DFT results

When Ta substituting for Zr (next to 2 Ni and 10 Si) in Zr2NiSi3 (space group Fmmm) (1 in 8) is calculated with OFR2, the DOS near EF (about ±0.4 eV) is 0.298 states/eV per atom.
We ran GGA-PBEsol on Gd substituting for Y in Y2ScGa2 (space group P4/mbm) (1 in 12) and found that its DOS near EF (about ±0.4 eV) is 1.038 states/eV per atom, its spin polarisation of the electronic states near the Fermi level is -1.48 %, its total magnetic moment per cell is 7.236 Bohr magnetons and its maximum local spin moment is 7.038 Bohr magnetons.
We ran GGA-PBEsol on Mn replacing Mo (next to 6 Ge and 4 Si) in WMo2Ge3Si3 (space group No. 8) (1/6 substitution) and found that its DOS near EF (about ±0.4 eV) is 0.219 states/eV per atom, its spin polarisation of the electronic states near the Fermi level is 13.66 %, its total magnetic moment per cell is 0.825 Bohr magnetons and its maximum local spin moment is 0.907 Bohr magnetons.
When the cobalt nickel copper silicide CoNiCuSi (space group No. 216) is calculated with DFT-LDA, the DOS near EF (about ±0.4 eV) is 0.606 states/eV per atom.